Hf<sub>3</sub>N<sub>4</sub>Sc<sub>2</sub> in #164, Ti in dilute solid solution | r2SCAN | heat of solution of Ti -0.01 eV | heat of solution of Ti at saturation 0.28 eV | change of volume by one atom of Ti -4.2 Å³